Calculated properties

La5Sn2O12 (C2/m), Tl substituting for Sn, 1 in 4 / DFT-r2SCAN / mean density of states in a window of roughly ±0.4 eV centred on E$_{F}$ 0.910 states/eV per atom
Mg5SSe4 (Immm), P substituting for S, 1 in 7 / DD-RSH-CAM / net spin magnetic moment per cell 1 μ_B / highest spin moment of any atom 0.468 μ_B
orthorhombic BaAu$_{2}$P$_{4}$ (100) surface (Fddd), 4.9 Å thick / DFT-r2SCAN / electron affinity 3.41 eV
rhombohedral Pd$_{3}$Ni$_{3}$AgAu$_{2}$In$_{6}$ (R3) / PET-OMat-S (machine-learned potential) / bulk modulus 100 GPa
tetragonal CaMgAu$_{5}$ (I$\bar{4}$m2) / DFT-r2SCAN / calculated electronic band gap 0.00 eV
orthorhombic SrZn$_{2}$Al$_{5}$ (Immm), Tl substituting for Al (7-fold site), on 1 of 20 sublattice sites / TM / mean density of states in a window of roughly ±0.4 eV centred on E$_{F}$ 0.296 states/eV per atom
tetragonal PdNiSn$_{4}$ (P4/mmm) / MACE-MPA-0 (machine-learned potential) / single-crystal elastic constant C44 14.42 GPa / Poisson's ratio (Voigt–Reuss–Hill average) 0.371 / polycrystalline longitudinal elastic wave velocity v$_{l}$ 3.647 km s⁻¹ / isotropic aggregate V$_{S}$ 1.650 km s⁻¹ / Debye temperature from elastic constants 196.2 K
orthorhombic TaIrSi (110) surface (Pnma), 4.9 Å thick / DFT-r2SCAN / mean NN distance 2.437 Å / film thickness (nucleus to nucleus) 3.703 Å / smallest interatomic separation 2.362 Å
tetragonal AgCuZnSiTe$_{4}$ (I$\bar{4}$), B substituting for Si, on 1 of 4 sublattice sites / DFT-HSE06 / calculated widest band gap in the vicinity of the Fermi level 0.926 eV / calculated energy of the lowest unoccupied state relative to the highest occupied state 0.000 eV
orthorhombic VCrB$_{2}$ (Amm2), neutral vanadium vacancy, pure-element reservoirs, 28-atom supercell / PET-OMAD-S (machine-learned potential) / ΔE$_{f}$ 3.92 eV
ScPdIn2 (C2/m), Sn substituting for In (12-fold site), 1 in 16 / DFT-PBEsol / mean density of states in a window of roughly ±0.4 eV centred on E$_{F}$ 0.564 states/eV per atom
tetragonal PdO, neutral Li interstitial, 32-atom supercell / DFT-PBEsol / calculated energy of the lowest unoccupied state relative to the highest occupied state 0.000 eV